Computed values

[r²SCAN + spin-orbit coupling] tetragonal Be2Na4Rb2O5 in P42/mnm, no. 136: valence-band spin splitting Δv = 0.00 meV, linear spin-splitting coefficient for holes = 0.00 eV Å, SOC-induced conduction-band spin splitting = 0.00 meV, CB spin-splitting coefficient α = 0.00 eV Å
[r²SCAN + spin-orbit coupling] cubic Na6O5AsI in F-43m, no. 216: valence-band spin splitting Δv = 22 meV, SOC-induced conduction-band spin splitting = 0.00 meV
[r²SCAN + spin-orbit coupling] YMoN3 in Pmc21: valence-band spin splitting Δv = 0.00 meV, SOC-induced conduction-band spin splitting = 51 meV, CB spin-splitting coefficient α = 0.35 eV Å
[r²SCAN + spin-orbit coupling] orthorhombic C10H8N2O5 in Ima2, no. 46: valence-band spin splitting Δv = 0.00 meV, SOC-induced conduction-band spin splitting = 0.00 meV